When PdAg₂ (I4/mmm) is calculated with WC, the calculated band gap is 0.0 eV.

When Nb₂Mo(001) surface (I4/mmm) (14.6 Å film) is calculated with MS-B86bl, the calculated band gap is 0.0 eV.

When Hf₃MnIr₂ (P4/mmm) is calculated with HSE06, the calculated band gap is 0.0 eV.

We ran HSE12 on La₄N₂O₃(010) surface (C2/m) (5.5 Å film) and found that its calculated band gap is 2.0 eV.